[HSE06 ΔSCF on r2SCAN+rVV10 geometries] hydroxyl-covered monoclinic HfO₂(1̄11) with OH densities of 2.3 nm⁻² (terminal) and 2.3 nm⁻² (bridging), C atom (in C12H30N4W; bonded to N and 3 C; C-N 1.51 Å, C-C 1.53 to 1.54 Å) of reacted W(NtBu)2(NMe2)2 (turned into C12H31N4OW (with OH from the slab, on Hf and O)), adsorbate coverage of 0.57 per nm² (remark: its lab check passed, but had no case like this; other products may be lower): C 1s binding energy (referenced to the vacuum level of the adsorbate-free surface, calibrated to one measured line) = 290.66 eV
[PBEsol ΔSCF on r2SCAN+rVV10 geometries] β-Si₃N₄ (0001) with surface densities of 6.0 nm⁻² for NH₂ and 6.0 nm⁻² for NH, C atom (in a molecule with no bond to the surface; bonded to 2 H and 2 C) of intact adsorbed Si(nPr)(OMe)3, adsorbate coverage of 0.67 per nm² (remark: its lab check passed, but had no case like this): C 1s binding energy (referenced to the vacuum level of the adsorbate-free surface, calibrated to one measured line) = 289.79 eV